First-principles data

r2SCAN gives Li$_2$BeSiS$_4$ in I-4, #82 a G of 29 GPa and a Young's modulus of 73 GPa. r2SCAN predicts that KNaCdO$_2$ in C2/c, #15 has a G of 14 GPa and a Young's modulus of 39 GPa. r2SCAN gives Zr$_2$Fe$_3$Ge in P6$_3$/mmc, #194 a G of 91 GPa and a Young's modulus of 222 GPa. r2SCAN gives V$_5$Ge$_3$B in P6$_3$/mcm, #193 (nonmagnetic calculation) a G of 131 GPa and a Young's modulus of 322 GPa. r2SCAN+U predicts that GeV$_3$O$_9$ in P-1, #2 has a G of 33 GPa and a Young's modulus of 76 GPa. r2SCAN gives B1 HfN a G of 164 GPa and a Young's modulus of 413 GPa. Measurements on HfN (Fm-3m) find a shear modulus of 174 GPa (rock salt) and a Young's modulus of 498 GPa (rock salt, orientation average from single-crystal elastic constants). r2SCAN gives Na$_2$CN$_2$ in C2/m, #12 a G of 24 GPa and a Young's modulus of 62 GPa. r2SCAN+rVV10 predicts that CrTeCl in Pmmn, #59 has a G of 18 GPa and a Young's modulus of 46 GPa.